First-principles data

polar orthorhombic (Pca21) Hf0.5Zr0.5O2 with Ti on 6.25% of the cation sites ((001) film at -1% biaxial strain, one quasi-random Hf15Zr15Ti2O64 cell, single domain, axis 1 the long one and 3 along the polarization as counted from fluorite) was studied in PBEsol (remark: not checked against measurements), where its stiffness coefficient C11 equals 399 GPa, its stiffness coefficient C22 equals 388 GPa, its stiffness coefficient C33 equals 387 GPa, its stiffness coefficient C23 equals 134 GPa, its stiffness coefficient C13 equals 120 GPa and its stiffness coefficient C12 equals 165 GPa.
Within ωB97X-D3(BJ), gaseous AlH(C2H5)(CH3) is found to have a dipole moment of 0.68 D.
Within RPBE//rev-vdW-DF2, *CH2CCH2 → *CH2CCH + *H over Cu(111) (remark: not checked against measurements) is found to have an energy of reaction with all species adsorbed separately of 0.25 eV.
MeNH2 adsorbed on Si(100)-(2×1), with one H on each dimer atom (molecular adsorbate, areal density 0.85 nm⁻²) was studied in HSE06-D3//r2SCAN+rVV10 (remark: not checked against measurements), where its electronic adsorption energy ΔE_ads, exothermic negative equals -0.29 eV.
Within r2SCAN, interstitial N in monoclinic HfO2 (space group P21/c) (charge +2, C1 symmetry) is found to have an average N–O bond length over 2 bonds to the defect N of 1.372 Å and a net μ_spin of 1 Bohr magnetons.
CH2OH* → CH2* + OH* on the Mo/N-terminated β-Mo2N(001) surface was studied in r2SCAN+rVV10//rev-vdW-DF2 (remark: the same calculation in rev-vdW-DF2 missed its lab check; the program warned about an electronic state), where its activation energy from the adsorbed reactant equals 0.52 eV.
Within PBEsol on r2SCAN geometries, Pb on Si's site at the single Shockley stacking fault (4,2) on (0001) in SiC (space group P63mc) (6H polytype, Zhdanov numbers counted towards the Si face, charge 0) (remark: not checked against measurements) is found to have a segregation energy at the site closest to the fault plane (negative = bound) of 0.052 eV and a minimum segregation energy among sites near the fault, negative if attractive of -0.001 eV.
An O atom (bonded to 2 In, 1 Ga and 1 Zn; 3.79 Å from the defect) at an O vacancy holding one H (charge +1; as H on metal; the missing O was bonded to 3 In; nearest metals In at 2.1 Å, In at 2.1 Å, In at 2.1 Å, Ga at 3.5 Å and In at 3.8 Å) in amorphous phase of In-Ga-Zn-O with 3:1:1 cation stoichiometry was studied in LAK on r2SCAN geometries (remark: such values missed their lab check; a learned potential made the glass), where its nuclear quadrupole coupling constant C_Q of ¹⁷O equals -2.27 MHz.